Computed values

With r2SCANh, we obtain for CuBeO2 (P42/mmc) an energy of formation of -1.88 eV per atom. Calculations on MnCaBa2Se4 (P21/m) with r2SCAN meta-GGA yield an energy of formation of -2.00 eV per atom. Calculations on NbInF8 (P2/c) with r2SCAN+rVV10 yield an energy of formation of -3.13 eV per atom. With r2SCAN meta-GGA, we obtain for Sr3La2As4 (C2/m) an energy of formation of -1.47 eV per atom.